Calculated properties

PBE predicts that WHfO₄ (space group Cmmm) has a formation energy of -2.45 eV/atom. PBE predicts that Tl₂CdSe₂O₆ (space group R3̄m) has a formation energy of -0.93 eV/atom. PBEsol predicts that Mg₆LuHf (space group P6̄m2) has a formation energy of 0.08 eV/atom. r2SCAN predicts that HfZrTi2Si4 (space group Pmmm) has a formation energy of -0.48 eV/atom. LDA gives an ultrathin sheet of MoSSe (remark: doubtful: it includes the strain energy of another functional's geometry) a formation energy of -0.87 eV/atom. PBE gives MgAl2SnO6 (space group R32) a formation energy of -2.40 eV/atom. LDA gives LiCdAuSn (space group F4̄3m) a formation energy of -0.31 eV/atom. PBE gives ZrPtS2Se2 (space group P2/m) (remark: doubtful: it includes the strain energy of another functional's geometry) a formation energy of -0.82 eV/atom. r2SCAN gives LiCdC₁₂ (space group P6/mmm) (remark: doubtful: it relaxed to a cell whose proportions differ from the given one's by over 8%) a formation energy of -0.05 eV/atom. MACE-MPA-0 (machine-learned potential) gives MgSn₃O₄ (space group P4/mmm) (remark: doubtful: it relaxed to a cell whose proportions differ from the given one's by over 8%) a formation energy of -1.43 eV/atom. PBEsol gives Al5As3Sb2 (space group R3m) a formation energy of -0.29 eV/atom. r2SCAN predicts that Rb₂CsScF₆ (space group I4/m) has a formation energy of -3.53 eV/atom. PET-OMat-S (machine-learned potential) gives NaCuZnTe₂ (space group P4̄m2) a formation energy of -0.31 eV/atom. r2SCAN+SOC gives Ba₁₀InAl₁₀Pb (space group Pmm2) (remark: doubtful: it includes the strain energy of another functional's geometry) a formation energy of -0.40 eV/atom. MACE-MPA-0 (machine-learned potential) predicts that Sc₂YAlO₆ (space group R3) has a formation energy of -3.50 eV/atom. PBEsol gives Ta₂I (space group C2/m) a formation energy of 0.38 eV/atom.